Relaxed structures from a DFT study of these cases:
- Si2H6 adsorbed on amorphous HfO2 with 6.7 OH per nm²
- the reaction Si2H6 → SiH3* + SiH3* on amorphous HfO2 with 6.7 OH per nm²
- the reaction O-H* + Si2H6 → O-SiH2(SiH3)* + H2 on amorphous HfO2 with 6.7 OH per nm²
- the reaction Si2H6 → SiH2(SiH3)* + H* on amorphous HfO2 with 6.7 OH per nm²
- the reaction O-H* + Si2H6 → O-SiH3* + SiH4 on amorphous HfO2 with 6.7 OH per nm²

They can include metastable forms and reference structures, such as a clean host or a free molecule. Learned potentials proposed many of the starting structures, and made any amorphous part.

A slab (H16Hf28O63Si), relaxed in r2SCAN+rVV10 with the first 49 atoms held:
108
Lattice="11.0452 0 0 -0.3012 10.8186 0 0 0 32.5" pbc="T T F"
H 3.936 6.808 6
O 4.146 7.474 6.655
H 0.503 1.544 7.021
H 2.618 3.776 7.005
O 1.034 0.885 7.479
O 1.971 3.436 7.627
H 6.892 8.544 7.691
O 1.544 9.102 7.87
O 9.528 8.735 8.066
Hf 3.057 7.979 8.209
H 4.377 10.627 8.22
O 2.018 6.307 8.3
O 4.565 9.685 8.312
O 6.901 8.256 8.61
Hf -0.088 9.996 8.558
O 10.165 4.413 8.75
Hf 2.333 1.742 8.914
O 4.261 1.958 8.916
Hf 1.026 4.792 8.981
H 6.879 6.044 8.958
O 9.872 0.572 9.287
O 6.962 5.309 9.578
O 7.57 2.533 9.751
Hf 8.725 8.243 9.782
O 1.72 0.124 9.932
Hf 5.617 9.168 10.042
O 1.548 3.061 10.13
Hf 8.717 4.309 10.109
O 3.958 7.954 10.117
Hf 5.618 2.347 10.356
O 9.403 6.454 10.39
O 10.53 9.066 10.431
O 5.564 0.263 10.567
Hf 8.797 1.012 10.78
O 7.66 9.826 10.836
O 0.983 5.385 10.872
O 5.046 4.194 10.951
O 6.887 7.56 10.973
O 9.74 2.813 11.216
Hf 6.206 5.764 11.69
O 1.466 8.172 11.661
Hf 0.732 10.249 11.7
Hf -0.152 6.857 11.828
Hf 0.517 3.438 11.92
O 7.726 4.499 11.956
O 4.279 2.08 12.061
O 6.846 1.814 12.203
Hf 3.387 7.977 12.179
O 5.192 9.052 12.168
O 9.967 0.176 12.256
O 0.995 1.487 12.345
O 4.177 6.121 12.339
Hf 5.162 0.299 12.636
O 10.284 5.042 12.586
O 2.79 10.19 12.554
Hf 4.034 3.975 12.803
O 9.407 8.107 12.816
Hf 7.384 8.683 12.755
O 2.075 3.964 13.149
O 6.766 6.874 13.463
O 6.712 10.458 13.485
Hf 7.479 3.142 13.587
O 5.799 4.3 13.596
O 0.446 9.911 13.729
O 0.404 6.863 13.909
Hf 10.783 1.068 13.984
O -0.066 3.157 14.198
O 3.009 8.12 14.248
O 8.855 1.744 14.28
O 4.472 0.069 14.539
Hf 10.249 5.149 14.57
O 8.293 4.715 14.821
Hf 10.158 8.613 14.769
Hf 2.249 10.086 14.758
H 5.716 5 14.878
O 7.898 8.739 14.895
O 6.527 1.88 15.007
O 3.877 2.834 14.992
Hf 7.892 0.155 15.145
O 1.551 1.233 15.077
Hf 1.869 3.332 15.121
O 3.216 5.254 15.062
Hf 7.484 6.64 15.379
Hf 1.914 6.809 15.37
O 9.602 10.528 15.37
O 9.514 6.832 15.605
O 0.755 5.027 15.817
O 5.821 5.441 15.797
O 0.985 8.641 15.858
Hf 4.87 1.42 15.989
O 3.096 10.776 16.701
O 6.539 0.088 16.758
Hf 4.189 4.819 16.867
O 2.442 3.551 17.192
O 2.854 6.505 17.23
O 7.146 7.274 17.277
H 6.096 10.137 17.319
H 2.762 0.11 17.407
O 5.05 2.913 17.474
H 1.729 4.052 17.608
H 9.045 8.974 17.701
H 2.994 7.024 18.024
H 5.673 3.029 18.196
H 5.771 6.215 18.332
Si 7.977 8.158 18.35
O 5.066 5.564 18.459
H 7.053 9.12 19.023
H 8.603 7.315 19.4

A slab (H20Hf28O63Si2), relaxed in r2SCAN+rVV10 with the first 49 atoms held:
113
Lattice="11.0452 0 0 -0.3012 10.8186 0 0 0 32.5" pbc="T T F"
H 3.936 6.808 6
O 4.146 7.474 6.655
H 0.503 1.544 7.021
H 2.618 3.776 7.006
O 1.034 0.885 7.479
O 1.971 3.436 7.627
H 6.892 8.544 7.691
O 1.544 9.102 7.87
O 9.528 8.735 8.066
Hf 3.057 7.979 8.209
H 4.377 10.627 8.22
O 2.018 6.307 8.3
O 4.565 9.685 8.312
O 6.901 8.256 8.61
Hf -0.088 9.996 8.558
O 10.165 4.413 8.75
Hf 2.333 1.742 8.914
O 4.261 1.958 8.916
Hf 1.026 4.792 8.981
H 6.879 6.044 8.958
O 9.872 0.572 9.287
O 6.962 5.309 9.578
O 7.57 2.533 9.751
Hf 8.725 8.243 9.782
O 1.72 0.124 9.932
Hf 5.617 9.168 10.042
O 1.548 3.061 10.13
Hf 8.717 4.309 10.109
O 3.958 7.954 10.117
Hf 5.618 2.347 10.356
O 9.403 6.454 10.39
O 10.53 9.066 10.431
O 5.564 0.263 10.567
Hf 8.797 1.012 10.78
O 7.66 9.826 10.836
O 0.983 5.385 10.872
O 5.046 4.194 10.951
O 6.887 7.56 10.973
O 9.74 2.813 11.216
Hf 6.206 5.764 11.69
O 1.466 8.172 11.661
Hf 0.732 10.249 11.7
Hf -0.152 6.857 11.828
Hf 0.517 3.438 11.92
O 7.726 4.499 11.956
O 4.279 2.08 12.061
O 6.846 1.814 12.203
Hf 3.387 7.977 12.179
O 5.192 9.052 12.168
O 9.972 0.158 12.239
O 0.984 1.48 12.345
O 4.165 6.113 12.324
O 2.783 10.152 12.549
O 10.299 5.039 12.593
Hf 5.221 0.304 12.655
Hf 4.02 3.993 12.756
O 9.404 8.09 12.829
Hf 7.363 8.728 12.79
O 2.081 3.867 13.173
O 6.747 6.884 13.462
Hf 7.473 3.104 13.61
O 5.771 4.284 13.596
O 6.666 10.444 13.594
O 0.442 9.889 13.723
O 0.421 6.847 13.914
Hf 10.759 1.049 13.971
O 8.841 1.709 14.223
O 10.954 3.147 14.215
O 3.032 8.116 14.263
O 4.342 0.252 14.482
Hf 10.263 5.128 14.576
Hf 2.238 10.094 14.723
O 8.296 4.718 14.786
H 5.765 4.978 14.789
Hf 10.155 8.589 14.759
O 7.929 8.685 14.933
O 6.489 1.905 15.033
O 3.216 5.237 14.967
O 1.537 1.228 15.077
Hf 1.832 3.286 15.149
O 3.879 2.913 15.258
Hf 7.51 6.626 15.339
Hf 7.974 0.209 15.352
Hf 1.917 6.823 15.373
O 9.653 10.493 15.357
O 9.535 6.802 15.649
O 5.847 5.419 15.746
O 0.781 5.022 15.822
O 0.99 8.604 15.868
Hf 4.917 1.33 16.062
Hf 4.191 4.656 16.627
H 5.576 9.661 16.595
O 5.959 10.544 16.568
O 3.078 10.676 16.68
H 8.264 1.272 16.928
O 2.429 3.567 17.24
O 3.05 6.422 17.159
O 7.114 7.131 17.32
H 2.457 10.708 17.413
O 5.221 2.915 17.513
H 6.171 2.967 17.687
H 1.749 4.091 17.678
H 8.646 9.179 17.734
H 6.013 6.237 18.009
H 3.139 6.89 17.992
H 0.222 6.979 18.219
H 9.716 5.127 18.316
Si 8.16 7.902 18.332
O 5.29 5.619 18.382
Si 9.994 6.502 18.819
H 5.727 5.011 18.985
H 7.43 8.238 19.587
H 10.213 6.397 20.29

A slab (H18Hf28O63Si2), relaxed in r2SCAN+rVV10 with the first 49 atoms held:
111
Lattice="11.0452 0 0 -0.3012 10.8186 0 0 0 32.5" pbc="T T F"
H 3.936 6.808 6
O 4.146 7.474 6.655
H 0.503 1.544 7.021
H 2.618 3.776 7.006
O 1.034 0.885 7.479
O 1.971 3.436 7.627
H 6.892 8.544 7.691
O 1.544 9.102 7.87
O 9.528 8.735 8.066
Hf 3.057 7.979 8.209
H 4.377 10.627 8.22
O 2.018 6.307 8.3
O 4.565 9.685 8.312
O 6.901 8.256 8.61
Hf -0.088 9.996 8.558
O 10.165 4.413 8.75
Hf 2.333 1.742 8.914
O 4.261 1.958 8.916
Hf 1.026 4.792 8.981
H 6.879 6.044 8.958
O 9.872 0.572 9.287
O 6.962 5.309 9.578
O 7.57 2.533 9.751
Hf 8.725 8.243 9.782
O 1.72 0.124 9.932
Hf 5.617 9.168 10.042
O 1.548 3.061 10.13
Hf 8.717 4.309 10.109
O 3.958 7.954 10.117
Hf 5.618 2.347 10.356
O 9.403 6.454 10.39
O 10.53 9.066 10.431
O 5.564 0.263 10.567
Hf 8.797 1.012 10.78
O 7.66 9.826 10.836
O 0.983 5.385 10.872
O 5.046 4.194 10.951
O 6.887 7.56 10.973
O 9.74 2.813 11.216
Hf 6.206 5.764 11.69
O 1.466 8.172 11.661
Hf 0.732 10.249 11.7
Hf -0.152 6.857 11.828
Hf 0.517 3.438 11.92
O 7.726 4.499 11.956
O 4.279 2.08 12.061
O 6.846 1.814 12.203
Hf 3.387 7.977 12.179
O 5.192 9.052 12.168
O 9.967 0.143 12.26
O 0.976 1.469 12.336
O 4.159 6.116 12.335
O 2.827 10.177 12.503
Hf 5.181 0.313 12.6
O 10.311 5.047 12.601
Hf 4.011 4 12.741
Hf 7.348 8.695 12.742
O 9.379 8.083 12.764
O 2.084 3.84 13.174
O 6.704 6.877 13.467
O 6.677 10.455 13.5
O 5.732 4.222 13.623
Hf 7.43 3.086 13.679
O 0.475 9.87 13.782
O 0.383 6.902 13.94
Hf 10.784 1.048 13.991
O 8.855 1.711 14.242
O -0.085 3.148 14.239
O 2.951 8.157 14.271
O 4.41 0.386 14.423
Hf 10.21 5.139 14.58
Hf 10.065 8.58 14.687
Hf 2.367 10.233 14.749
O 8.263 4.677 14.808
O 7.922 8.744 14.814
H 5.748 4.848 14.944
O 3.212 5.158 14.99
O 1.562 1.245 15.052
Hf 7.883 0.147 15.157
O 6.573 1.838 15.167
Hf 1.864 3.314 15.196
Hf 2.002 6.708 15.331
Hf 7.385 6.661 15.374
O 9.609 10.506 15.387
O 3.871 2.839 15.477
O 9.423 6.823 15.593
O 0.743 5.057 15.806
O 5.852 5.288 15.861
O 0.843 8.503 16.097
Hf 4.855 1.196 16.22
O 3.131 10.626 16.576
O 6.211 10.613 16.705
Hf 4.199 4.585 16.858
O 6.618 7.64 16.94
H 6.138 9.676 16.975
O 3.027 6.471 17.115
O 2.297 3.656 17.287
H 6.052 7.146 17.55
O 5.047 2.745 17.69
H 1.634 4.236 17.676
Si 0.42 8.803 17.694
H 9.972 8.837 17.713
H 1.305 1.158 17.933
H 3.187 6.918 17.949
O 4.878 5.441 18.548
H 0.821 7.612 18.5
H 5.451 2.735 18.559
Si 1.21 10.745 18.723
H 5.501 5.1 19.189
H 2.58 10.637 19.276
H 0.59 0.005 19.904
